With HSE06, we obtain for the Y–H complex (Y_{Zr}–H_{i}) in monoclinic zirconia (charge +1, spin 1/2, about C1 symmetry, nucleus: O with 3 Zr at 2.06 to 2.14 Å, 4.96 Å from the atom with the most spin) (remark: a lower, rearranged state exists) a ¹⁷O Fermi contact term of -3.27 MHz, a ¹⁷O anisotropic HFCC A_aniso (A∥ = A_iso + 2A_aniso) of -3.72 MHz, a ¹⁷O CQ of 0.68 MHz, a η_EFG of 0.62, a Voronoi spin population of the atom of 0.021 electrons and a Ns↑ − Ns↓ in the atom's PAW sphere of 0.001 electrons.